Simulation summary

Calculations on monoclinic In₂Al₂Ga₂Te₅Se (Cm) with LDA (remark: doubtful: it includes the strain energy of another functional's geometry) yield an energy of mixing ΔE_mix (reference states: In₂Ga₄Te₅Se and In₂Al₄Te₅Se, both in space group Cm) of 1.060 meV per atom.